DFT results

We ran PBEsol on HfWSi (space group Fmmm) and found that its volume is 16 Å³ per atom.

We ran r2SCAN+D3(BJ)-ATM on tetragonal BaIn2O4 (space group No. 141) (remark: doubtful) and found that its hole mass (harmonic mean over directions) is 4.417 m_e.

When tetragonal Hf2GeN4 (space group No. 122) (uniaxial strain ∥ [001]: +2.4%) is calculated with r2SCAN, the calculated smallest direct gap is 2.195 eV.

When orthorhombic Ta2ZrN3 (space group No. 46) is calculated with revTPSS (remark: doubtful: it includes the strain energy of another functional's geometry), the formation energy is -1.4 eV per atom.

We ran vdW-DF-cx on tetragonal MoIr4Al3 (space group No. 123) (remark: doubtful: it includes the strain energy of another functional's geometry) and found that its formation energy is -0.6 eV per atom.

We ran rVV10 on Mo2W2Se7S (space group Cm) (-1.5% uniaxial strain along [001], other dimensions held) and found that its calculated band gap is 0.8 eV.

When tetragonal LuGe2NbO8 (space group No. 82) is calculated with PET-MAD-S 1.6+D3(BJ) (machine-learned potential), the bulk modulus is 208 GPa.

We ran PBEsol on NaScSeTe (space group I212121) and found that its volume is 31 Å³ per atom.